{"compound": "CsRbScInF6", "space_group": "F-43m", "method": "DFT-r2SCAN", "remark": "doubtful: it includes the strain energy of another functional's geometry", "mixing energy relative to Cs2ScInF6 and Rb2ScInF6 in the Fm-3m structure [meV/atom]": 1.318}